one Sn atom on free-standing monolayer GaSe with one Se vacancy in the upper face
functional: rev-vdW-DF2 on r²SCAN+rVV10 geometries
remark: not checked against measurements; may not be converged; a trap on the path costs more to leave; from below, a trap on the path costs more to leave; assumes that the spin changes freely
barrier to pass through the sheet from where it lands (from above): 1.97 eV
barrier to pass through the sheet from where it lands (from below): 0.74 eV

Ga adatom on a free-standing 1T-SnS$_{2}$ monolayer with a nearest-neighbour S divacancy across the layer, one vacancy in the top and one in the bottom face
functional: r²SCAN+rVV10
remark: not checked against measurements; may not be converged
barrier to pass through the sheet from where it lands: 0.49 eV

one Au atom on free-standing monolayer 1H-MoS2 with one S vacancy in the upper face, at 4% biaxial tension
functional: rev-vdW-DF2 on r²SCAN+rVV10 geometries
remark: not checked against measurements; from below, a trap on the path costs more to leave
barrier to pass through the sheet from where it lands (from above): 4.35 eV
barrier to pass through the sheet from where it lands (from below): 2.23 eV

one Pt atom on free-standing pristine monolayer h-BN, at 6% biaxial tension
functional: r²SCAN+rVV10
remark: not checked against measurements
barrier to pass through the sheet from where it lands: 3.54 eV

one Sn atom on free-standing graphene with a divacancy whose 4 rim atoms are replaced by N and O in turn
functional: RPBE on r²SCAN+rVV10 geometries
remark: not checked against measurements
barrier to pass through the sheet from where it lands: 2.12 eV

one Cu atom on free-standing monolayer 1H-MoS2 with two S vacancies, one in each face and as close as they can be
functional: RPBE on r²SCAN+rVV10 geometries
remark: not checked against measurements
barrier to pass through the sheet from where it lands: 3.41 eV

one Au atom on free-standing monolayer 1H-TaS2 with one S vacancy in the upper face
functional: r²SCAN+rVV10 on rev-vdW-DF2 geometries
remark: not checked against measurements; noisy, as this method makes the sheet falsely magnetic
barrier to pass through the sheet from where it lands (from above): 4.33 eV
barrier to pass through the sheet from where it lands (from below): 4.33 eV

single Mo atom on free-standing graphene with a six-atom vacancy (one ring removed) whose 6 edge atoms are substituted by O
functional: HSE06+rVV10 on r²SCAN+rVV10 geometries
remark: not checked against measurements
barrier to pass through the sheet from where it lands: 0.13 eV
barrier to pass through the sheet from its deepest site: 1.55 eV

lone Li atom on a substrate-free pristine 1H-WSe$_{2}$ single layer
functional: r²SCAN+rVV10
remark: not checked against measurements
barrier to pass through the sheet from where it lands: 2.95 eV

free-standing monolayer h-BN with a four-atom hole (one N and its three neighbours) whose 6 rim atoms are O-substituted, plus one adsorbed Nb atom
functional: HSE06+rVV10 on r²SCAN+rVV10 geometries
remark: not checked against measurements; the top is a crossing of two electronic states; assumes that the spin changes freely
barrier to pass through the sheet from where it lands: 0.35 eV

one Cs atom on free-standing monolayer h-BN with a 21.8° tilt boundary of pentagons and heptagons, with B-B bonds
functional: rev-vdW-DF2 on r²SCAN+rVV10 geometries
remark: not checked against measurements
barrier to pass through the sheet from where it lands (from above): 9.46 eV
barrier to pass through the sheet from where it lands (from below): 9.58 eV

one Mn atom on free-standing monolayer h-BN with a six-atom hole (one ring)
functional: r²SCAN+rVV10
remark: not checked against measurements; the atom falls into the opening, which then holds it; leaving the opening costs more
barrier to pass through the sheet from where it lands: 0.00 eV

one Sb atom on free-standing pristine monolayer GaSe
functional: HSE06+rVV10 on r²SCAN+rVV10 geometries
remark: not checked against measurements; assumes that the spin changes freely
barrier to pass through the sheet from where it lands: 1.05 eV

Sr/1H-MoS$_{2}$ monolayer with one upper-face S monovacancy (one Sr atom, no substrate)
functional: rev-vdW-DF2 on r²SCAN+rVV10 geometries
remark: not checked against measurements; an electronic state is unsure; assumes that the spin changes freely
barrier to pass through the sheet from where it lands (from above): 8.75 eV
barrier to pass through the sheet from where it lands (from below): 7.45 eV

one In atom on free-standing pristine monolayer 1T-HfSe2
functional: rev-vdW-DF2 on r²SCAN+rVV10 geometries
remark: not checked against measurements; may not be converged
barrier to pass through the sheet from where it lands: 4.42 eV

one Ni atom on free-standing pristine monolayer InSe
functional: RPBE on r²SCAN+rVV10 geometries
remark: not checked against measurements; a trap on the path costs more to leave
barrier to pass through the sheet from where it lands: 0.87 eV

one Pb atom on free-standing monolayer h-BN with a four-atom hole (one N and its three neighbours)
functional: rev-vdW-DF2 on r²SCAN+rVV10 geometries
remark: not checked against measurements; leaving the opening costs more
barrier to pass through the sheet from where it lands: 0.12 eV

one Li adatom on free-standing monolayer 1T-PtSe$_{2}$ with one Pt vacancy
functional: HSE06+rVV10 on r²SCAN+rVV10 geometries
remark: not checked against measurements; a trap on the path costs more to leave
barrier to pass through the sheet from where it lands (from above): 0.46 eV
barrier to pass through the sheet from where it lands (from below): 0.79 eV

one Sb atom on free-standing monolayer 1T-PtS2 with one S vacancy in the upper face
functional: RPBE on r²SCAN+rVV10 geometries
remark: not checked against measurements; may not be converged
barrier to pass through the sheet from where it lands (from above): 2.66 eV
barrier to pass through the sheet from where it lands (from below): 1.26 eV

one Co atom on free-standing monolayer 1H-NbS2 with one S vacancy in the upper face
functional: RPBE on rev-vdW-DF2 geometries
remark: not checked against measurements; a trap on the path costs more to leave; assumes that the spin changes freely
barrier to pass through the sheet from where it lands (from above): 1.32 eV
barrier to pass through the sheet from where it lands (from below): 1.74 eV

one Na atom on free-standing monolayer 1H-WSe2 with two neighbouring Se vacancies in the upper face
functional: rev-vdW-DF2 on r²SCAN+rVV10 geometries
remark: not checked against measurements
barrier to pass through the sheet from where it lands (from above): 5.85 eV
barrier to pass through the sheet from where it lands (from below): 5.34 eV

one Sb atom on free-standing monolayer h-BN with a six-atom hole (one ring) whose 6 rim atoms each carry one H
functional: HSE06+rVV10 on r²SCAN+rVV10 geometries
remark: not checked against measurements; assumes that the spin changes freely
barrier to pass through the sheet from where it lands: 1.85 eV

one Al atom on free-standing monolayer 1H-MoS2 with O in place of both S atoms of one column
functional: HSE06+rVV10 on r²SCAN+rVV10 geometries
remark: not checked against measurements
barrier to pass through the sheet from where it lands: 3.38 eV

Co/1H-WSe$_{2}$ free-standing monolayer with a four-Se vacancy cluster made of two adjacent empty columns (one Co atom)
functional: rev-vdW-DF2 on r²SCAN+rVV10 geometries
remark: not checked against measurements; assumes that the spin changes freely; leaving the opening costs more
barrier to pass through the sheet from where it lands: 0.51 eV